Computed values

We ran RPBE on the barium tantalum oxide BaTaO₃ in #221 and found that its atomic volume is 14 A^3/atom.